PBE predicts that a 2D slab of tungsten disulfide (WS2) (-1% biaxial strain in its plane) (remark: without LO-TO splitting) has a top optical phonon of 428 cm-1.